DFT results

formula, system, functional, remark, core-level V 2p3/2 binding-energy shift (relative to V bonded to 4 O in gaseous VO(OiPr)3) [eV]
α-cristobalite SiO2(101) surface with 4.9 single silanol groups per nm², "V atom (in C3H7O2V; bonded to 2 O, and to 2 O of the surface) of the adsorbed product of the step O-VO(OiPr)2* + H → O-VO(OiPr)* + iPrOH (earlier: VO(OiPr)3 binds at O-H and loses OiPr as iPrOH), 0.61 nm⁻² coverage", HSE06 ΔSCF on r2SCAN+rVV10 geometries, not checked against measurements; the product may have lower forms; about the mean of a spin-split line; less sure for a transition metal in a compound, -1.08